MgTiAu4 (0 1 0) [Cmmm] (17.2 Å film) was studied in DFT-PBEsol, where its surface energy γ equals 1.74 J m⁻².

Within DFT-r2SCAN, a neutral Mg vacancy (next to 1 S and 3 Te) in Mg2STe [R3m] (64-atom cell) is found to have a total spin magnetic moment of the cell of 2 μB and a maximum spin magnetic moment on a single atom of 0.349 μB.

A (1 1 0) slab of HfS (hafnium monosulfide) [I4_1md] (17.9 Å film) was studied in DFT-HSE06, where its electron affinity (EA) equals 2.63 eV.

Nb2W8Mo (0 0 1) [C2/m] (20.5 Å film) was studied in DFT-PBEsol, where its E_vac − EF equals 4.03 eV.